Simulation summary

When wurtzite AlN doped with Zr (6.25% of cation sites), charge-compensated by cation vacancies (2.08% of cation sites) (no applied stress, one SQS realization with cell contents Al44Zr3N48) is calculated with DFT (LDA), the static k value perpendicular to the c-axis at fixed strain is 8.69 and the ε_zz (static, z ∥ c) at constant strain is 12.25.